Simulation summary

| Compound | Space group | Theory | net magnetization [Bohr magnetons per atom] |
|---|---|---|---|
| Ca₂SrSi₂O₇ | I4/mmm | DFT-r2SCAN | 0.00 |